With optB86b-vdW, we obtain for SrMgF4 [#4] a heat of formation of -3.88 eV atom⁻¹.